Calculated properties

PBEsol predicts that PtCuF4 (space group Immm) (+3% uniaxial strain along [100], other dimensions held) has a net spin moment of 0.1 Bohr magnetons per atom.